TiCrP (P-62m), (10-10) surface, 16.5 Å film | DFT-LDA (remark: doubtful: it includes the strain energy of another functional's geometry) | specific surface energy: 3.0 J/m2